Simulation summary

According to r2SCAN for the defects, against the other code's G0W0 band edges, ordered Mg₀.₇₅Zn₀.₂₅O (P4/mmm, #123) has a p-type doping limit above the G0W0 VBM of 0.69 eV and an n-type pinning energy below the G0W0 conduction band minimum of 1.40 eV.

At the r2SCAN+rVV10 for the defects, against the other code's G0W0 band edges level, PtCO₃ (P2₁/m, #11) shows a p-type doping limit above the G0W0 VBM of -0.93 eV and an n-type pinning energy below the G0W0 conduction band minimum of 0.91 eV.

At the r2SCAN for the defects, against the other code's G0W0 band edges level, AgAu₂Al₃O₆ (C2/m, #12) shows a p-type doping limit above the G0W0 VBM of -2.00 eV and an n-type pinning energy below the G0W0 conduction band minimum of 1.03 eV.

According to r2SCAN+rVV10 for the defects, against the other code's G0W0 band edges, L-antimony(III) oxyfluoride (Pnma, #62) has a p-type doping limit above the G0W0 VBM of 1.94 eV and an n-type pinning energy below the G0W0 conduction band minimum of 1.79 eV.

At the r2SCAN for the defects, against the other code's G0W0 band edges level, gallium nitride shows a p-type doping limit above the G0W0 VBM of 0.51 eV and an n-type pinning energy below the G0W0 conduction band minimum of -1.42 eV.

At the r2SCAN for the defects, against the other code's G0W0 band edges level, A-type yttria shows a p-type doping limit above the G0W0 VBM of 1.77 eV and an n-type pinning energy below the G0W0 conduction band minimum of 0.17 eV.

According to r2SCAN for the defects, against the other code's G0W0 band edges, TiSn₂O₆ (P4₂/mnm, #136) has a p-type doping limit above the G0W0 VBM of 1.26 eV and an n-type pinning energy below the G0W0 conduction band minimum of -0.36 eV.

At the r2SCAN for the defects, against the other code's G0W0 band edges level, potassium bismuthate (R3̄, #148) shows a p-type doping limit above the G0W0 VBM of 2.18 eV and an n-type pinning energy below the G0W0 conduction band minimum of -1.33 eV.

According to r2SCAN for the defects, against the other code's G0W0 band edges, zirconium germanate (I4₁/a, #88) has a p-type doping limit above the G0W0 VBM of 1.61 eV and an n-type pinning energy below the G0W0 conduction band minimum of 1.10 eV.

According to r2SCAN for the defects, against the other code's G0W0 band edges, B-niobium(V) oxide (C2/c, #15) has a p-type doping limit above the G0W0 VBM of 1.94 eV and an n-type pinning energy below the G0W0 conduction band minimum of -0.37 eV.

At the r2SCAN for the defects, against the other code's G0W0 band edges level, PbMg₃₈O₃₉ (I4/m, #87) shows a p-type doping limit above the G0W0 VBM of 0.08 eV and an n-type pinning energy below the G0W0 conduction band minimum of 4.76 eV.

According to r2SCAN for the defects, against the other code's G0W0 band edges, pyrochlore yttrium pyrogermanate (Fd3̄m, #227) has a p-type doping limit above the G0W0 VBM of 1.83 eV and an n-type pinning energy below the G0W0 conduction band minimum of 0.86 eV.

At the r2SCAN+rVV10 for the defects, against the other code's G0W0 band edges level, ordered In₀.₅Ga₀.₅S (R3m, #160) shows a p-type doping limit above the G0W0 VBM of 0.50 eV and an n-type pinning energy below the G0W0 conduction band minimum of -0.47 eV.

At the r2SCAN+rVV10 for the defects, against the other code's G0W0 band edges level, RaBa(O₂)₂ (P2₁/m, #11) shows a p-type doping limit above the G0W0 VBM of 1.05 eV.

According to r2SCAN for the defects, against the other code's G0W0 band edges, Cd₂Al₂O₅ (Cc, #9) has a p-type doping limit above the G0W0 VBM of 1.28 eV and an n-type pinning energy below the G0W0 conduction band minimum of -0.29 eV.

According to r2SCAN+rVV10 for the defects, against the other code's G0W0 band edges, NaSi₃BO₈ (P1̄, #2) has a p-type doping limit above the G0W0 VBM of 3.35 eV and an n-type pinning energy below the G0W0 conduction band minimum of 1.94 eV.